GGA-PBEsol predicts that Pt8PdAu3 (C2/m) has an average distance between Pd and its 12 nearest neighbours of 2.806 Å and an average distance between Au and its 12 nearest neighbours of 2.812 Å.

r²SCAN gives AgPd₃Al₃ (Imm2) an average distance between Pd and its 12 nearest neighbours of 2.790 Å.

GGA-PBEsol gives Pd₇Au (C2/m) an average distance between Pd and its 12 nearest neighbours of 2.759 Å and an average distance between Au and its 12 nearest neighbours of 2.774 Å.

r²SCAN predicts that Ag₂Pd₂Al₃ (Imm2) has an average distance between Pd and its 12 nearest neighbours of 2.824 Å.

r²SCAN gives Mo₂Pd₅Ir (Amm2) an average distance between Pd and its 12 nearest neighbours of 2.759 Å.

GGA-PBEsol gives PdRh3Co6 (Amm2) an average distance between Pd and its 12 nearest neighbours of 2.636 Å.

r²SCAN predicts that WNi2Pd2 (Cm) has an average distance between Pd and its 12 nearest neighbours of 2.664 Å and an average distance between Ni and its 12 nearest neighbours of 2.646 Å.

r²SCAN predicts that Nb8Ag3Pd (C2/m) has an average distance between Pd and its 12 nearest neighbours of 2.945 Å and an average distance between Ag and its 12 nearest neighbours of 2.952 Å.